DFT results

## Zr-O bond-breaking step in wet etching of ZrO₂ (modeled by the Zr(OH)F₂-OZr(OH)₃ cluster) by liquid water, hydrolyzed in pure water, 3 more waters included explicitly
r2SCAN-D4/SMD//B3LYP-D4 results
remark: this method missed its lab check; the change with temperature is unreliable; the metal has fewer neighbors than in many solids, so may react far more easily than its film; the metal may hold too few waters; ωB97M-V's barriers on metals are below measured ones; forms with a further bridge, which can be much lower, were left out
lg(k/s⁻¹) per bond from Eyring theory in pure H2O at 80 °C: 5.9
lg(k/s⁻¹) per bond from Eyring theory in pure H2O at 160 °C: 7.1